Crystal	Symmetry	Theory	Result
TlLiCsSb	No. 160	r2SCAN+rVV10	quadrupole coupling size (Sb) 48.2 MHz; highest NQR line (Sb) 14.4 MHz
Al5Cu2Ca	No. 71	DFT (r2SCAN)	interband ε2 (3 eV) 21; interband ε2 (5 eV) 4.1
UCdK2S4	No. 10	hybrid DFT (HSE06)	calculated least direct gap 2.59 eV
MoMgPoO6	No. 18	r2SCAN+rVV10	nearest neighbours (Mo–O) 1.73 Å; nearest neighbours (Po–O) 2.01 Å; nearest neighbours (Mg–O) 2.05 Å